Q: What does TPSS give for ordered Hf0.5Zr0.5B2 (P6/mmm) (remark: doubtful: it includes the strain energy of another functional's geometry)?
A: The ΔEf is -1.07 eV per atom.